Computed values

Compound; Space group; Functional; Formation energy [eV/atom]; experiment
C2H5ClN6PbS; P2_1/c; r2SCAN+rVV10; -0.13; -
Ti4GaSi7; I-4m2; r2SCAN meta-GGA; -0.55; -
FePd9Bi2; P4/mmm; r2SCAN meta-GGA; -0.20; -
T1-phase NaNbO3; -; r2SCAN meta-GGA; -2.73; NaNbO3 (Pbcm): formation enthalpy = -1315.9 kJ/mol (298 K)
K2NiF5; P4/mmm; r2SCAN+U; -2.57; -
Gd4Te3Se4; C2/m; r2SCAN+rVV10; -1.81; -
C10H8ClN3O2Zn; P-1; r2SCAN+rVV10; -0.27; -
α-VTeO4; P21/c; r2SCAN+U+rVV10; -1.82; -
K3BaCe2O6; C2/m; r2SCAN+U; -2.81; -
Tl2TcF6; P-3m1; r2SCAN meta-GGA; -2.33; -
Na2HgSiS4; I-4; r2SCAN+rVV10; -0.92; -
Rb3PrPm2O6; C2/m; r2SCAN meta-GGA; -2.80; -
LaPdPtZn2; Imm2; r2SCAN meta-GGA; -0.72; -
Pd7Cu4Sn; P-3m1; r2SCAN meta-GGA; -0.18; -
KGaPH; P3m1; r2SCAN meta-GGA; -0.50; -
BaSn6Bi2; C2/m; r2SCAN+rVV10; -0.20; -
ScZrCo; Cmc2_1; r2SCAN meta-GGA; -0.12; -
RuSe2; C2/m; r2SCAN+rVV10; -0.40; RuSe2 (Pa-3): formation enthalpy = -38.6 kcal/mol, or -0.558 eV/atom (298 K)
Pu2Si2O7; C2/m; r2SCAN meta-GGA; -3.26; -
LaMg3Ni2; C2/m; r2SCAN meta-GGA; -0.11; -
Ir4Ga8B; I41/acd; r2SCAN meta-GGA; -0.50; -
Rb4Tb3BiS8; R-3m; r2SCAN+rVV10; -1.87; -
BiNpF; C2/m; r2SCAN meta-GGA; -2.03; -
PdRh2Se4; C2/m; r2SCAN meta-GGA; -0.43; -